| Compound | Space group | System | lab value | Functional | Calculated band gap [eV] |
|---|---|---|---|---|---|
| chalcopyrite BeSiN2 | I-42d | (110) surface, 7.2 Å film | - | RPBE | 2.33 |
| InGaP2 | Pmn21, no. 31 | (100) face, 4.0 Å thick | bulk InGaP2 (phase not stated): band gap 1.86 eV (lattice-matched to GaAs; varies with ordering) | HSE06@PBE | 2.73 |
| LaYAl2O6 | R32, no. 155 | - | - | GGA-PBEsol | 4.52 |
| HfSnO4 | P-421m | - | - | HSE06@PBE | 4.42 |